formula & symmetry & system & theory & remark & ω$_{max}$(Γ) [cm^-1] \\
\hline
Ti$_{2}$RhPtGa$_{2}$ & #187 & +2.4% biaxial strain parallel to (0001) & HSE06 & without LO-TO splitting & 310 \\